First-principles data

[SCAN] ordered Ba0.5Sr1.5Zn (P4mm, No. 99) (remark: doubtful: it includes the strain energy of another functional's geometry): ΔEf = -0.15 eV atom⁻¹
[PBEsol] Zr-Rh-Pt-Pd compound ZrRhPtPd (Pmmm, No. 47): volume = 15.4 Å^3/atom
[PBEsol] lanthanum thallium selenide (LaTlSe2) (P6_3/mmc, No. 194): calculated direct band gap = 2.016 eV
[HSE06] Sc2NiAl (P4/mmm), on the lattice of Sc2NiIn: calculated electronic band gap = 0.00 eV